First-principles data

## monoclinic InHgAsS3 [Cc, #9]
PBE results
shortest center-to-vertex distance in the As coordination polyhedron: 2.268 angstrom
first-shell As bond distance (max.): 2.354 angstrom

## Ga6PNAs3Sb [Cm]
PBE results
shortest center-to-vertex distance in the As coordination polyhedron: 2.417 angstrom
first-shell As bond distance (max.): 2.479 angstrom

## monoclinic cobalt diarsenide [P21/c, #14]
PBEsol results
shortest center-to-vertex distance in the As coordination polyhedron: 2.289 angstrom
first-shell As bond distance (max.): 2.482 angstrom

## monoclinic Os3NiSb3As5 [Pm, #6]
PBE results
shortest center-to-vertex distance in the As coordination polyhedron: 2.438 angstrom
first-shell As bond distance (max.): 2.695 angstrom

## Al4PAs3 [Cm]
PBEsol results
shortest center-to-vertex distance in the As coordination polyhedron: 2.438 angstrom
first-shell As bond distance (max.): 2.467 angstrom

## monoclinic indium aluminum arsenide In2AlAs3 [Cc, #9]
PBEsol results
shortest center-to-vertex distance in the As coordination polyhedron: 2.459 angstrom
first-shell As bond distance (max.): 2.645 angstrom

## InAl3NAs3 [Cm]
PBEsol results
shortest center-to-vertex distance in the As coordination polyhedron: 2.433 angstrom
first-shell As bond distance (max.): 2.652 angstrom

## monoclinic cesium potassium chromium arsenide CsKCr4As4 [C2/m, #12]
PBE results
shortest center-to-vertex distance in the As coordination polyhedron: 2.426 angstrom
first-shell As bond distance (max.): 2.491 angstrom

## tetragonal lanthanum arsenate [I41/amd, #141], at p = 4 GPa
LDA results
remark: doubtful
shortest center-to-vertex distance in the As coordination polyhedron: 1.695 angstrom
first-shell As bond distance (max.): 1.695 angstrom

## KBaFe4As4 [C2/m]
PBEsol results
shortest center-to-vertex distance in the As coordination polyhedron: 2.293 angstrom
first-shell As bond distance (max.): 2.327 angstrom

## monoclinic gallium aluminum arsenide GaAl3As4 [P2/m, #10]
PBE results
shortest center-to-vertex distance in the As coordination polyhedron: 2.622 angstrom
first-shell As bond distance (max.): 2.713 angstrom

## monoclinic Nb3AsP2 [C2, #5], under biaxial strain of +2.4% in the (100) plane, other dimensions fixed
r²SCAN results
remark: doubtful: the k-mesh, or the interpolation on it, may be too coarse
shortest center-to-vertex distance in the As coordination polyhedron: 2.607 angstrom

## monoclinic Ga4PAs3 [Pm, #6]
PBEsol results
shortest center-to-vertex distance in the As coordination polyhedron: 2.430 angstrom
first-shell As bond distance (max.): 2.461 angstrom

## Ta5SbAs3 [Cm]
PBEsol results
shortest center-to-vertex distance in the As coordination polyhedron: 2.602 angstrom
first-shell As bond distance (max.): 2.910 angstrom

## orthorhombic scandium vanadium gallium arsenide ScVGaAs [Pmn21, #31], at p = 16 GPa
PBEsol results
remark: doubtful
shortest center-to-vertex distance in the As coordination polyhedron: 2.469 angstrom

## monoclinic In8P5As3 [Pm, #6]
PBE results
shortest center-to-vertex distance in the As coordination polyhedron: 2.647 angstrom
first-shell As bond distance (max.): 2.671 angstrom

## monoclinic Nb2AsP [Pc, #7]
r²SCAN results
shortest center-to-vertex distance in the As coordination polyhedron: 2.580 angstrom
first-shell As bond distance (max.): 2.605 angstrom

## arsenopyrite iron arsenic sulfide
PBEsol results
shortest center-to-vertex distance in the As coordination polyhedron: 2.352 angstrom
first-shell As bond distance (max.): 2.388 angstrom

## monoclinic Ni2PAsS2 [P21, #4]
PBE results
shortest center-to-vertex distance in the As coordination polyhedron: 2.309 angstrom
first-shell As bond distance (max.): 2.391 angstrom

## monoclinic HfZrAs2P2 [Pm, #6]
PBE results
shortest center-to-vertex distance in the As coordination polyhedron: 2.561 angstrom
first-shell As bond distance (max.): 2.950 angstrom